GaAl4As3Sb2 [No. 8], neutral Al monovacancy (next to 2 As and 2 Sb), 30-atom cell, chemical potentials of the pure elements | DFT-r2SCAN | E_f: 3.2 eV
WMoN2 [No. 156], neutral W monovacancy (site 1 of 2), 32-atom cell, chemical potentials of the pure elements | revTPSS (remark: doubtful: it includes the strain energy of another functional's geometry) | E_f: 0.6 eV
CdZnTe2 [No. 115], neutral Cd monovacancy, 32-atom cell, chemical potentials of the pure elements | DFT-PBE (remark: doubtful: it includes the strain energy of another functional's geometry) | E_f: 1.9 eV
MgB2TiO6 [No. 148], neutral Mg antisite on the Ti site, 40-atom cell, chemical potentials of the pure elements | DFT-PBEsol | E_f: 5.9 eV
WS2, neutral W vacancy in a sheet, 36-atom cell, W-rich | DFT-PBE | E_f: 6.5 eV
ZrSiC2 [P3m1], neutral Zr vacancy (site 2 of 3), 36-atom cell, from the pure elements | SevenNet-0+D3(BJ) (machine-learned potential) | E_f: 7.6 eV
MnAu2 [No. 139], neutral Au monovacancy, 27-atom simulation cell, Mn-rich chemical potentials | DFT-PBE | E_f: 0.9 eV
CuO [No. 131], neutral O monovacancy, 32-atom simulation cell, O-rich chemical potentials | SevenNet-0 (machine-learned potential) | E_f: 1.7 eV